Simulation summary

## YS (yttrium monosulphide) (space group No. 71)
DFT-PBE results
ρ: 4.758 g/cm³
mean nearest-neighbour (NN) spacing: 2.763 Å
mean bond length at the Y site for 6-fold coordination: 2.764 Å
expt.: YS (cubic, Fm-3m): density = 4.92 g/cm³